## ZnAgAsO4 (I-4, No. 82)
PBEsol+D3 results
CBM effective mass: 0.33 m0

## Bi4SnSe7 (P-3m1, No. 164)
r2SCAN+rVV10 results
CBM effective mass: 0.17 m0